Calculated properties

Crystal & Space group & System & Functional & Mean atomic volume [A^3/atom] \\
\hline
YNb3O6 & Cm & - & r2SCAN meta-GGA & 13.2 \\
Zn7Be4Si5B2O24 & P1 & - & HSE06 hybrid DFT & 10.4 \\
CoFe3Te4 & P2/m & - & r2SCAN meta-GGA & 20.7 \\
Nb3Cr2In & P42/mmc & spin-restricted & r2SCAN meta-GGA & 16.4 \\
CuAuO(SeO3) & P-1 & - & r2SCAN+rVV10 & 14.3 \\
CHF3 & R3m & - & optB86b-vdW & 13.0 \\
Fe2NbSb & P3m1 & - & r2SCAN+rVV10 & 15.8 \\
CoRh2F12 & R-3 & - & r2SCAN+U+rVV10 & 12.2 \\
CrSi3 & Pnma & - & r2SCAN meta-GGA & 13.0 \\
FeScSb2O6 & P21/c & - & r2SCAN+U+rVV10 & 13.9 \\
Ge3Se4 & P-3 & - & r2SCAN+rVV10 & 26.6 \\
Pt2GaB2 & P21 & - & r2SCAN meta-GGA & 12.3 \\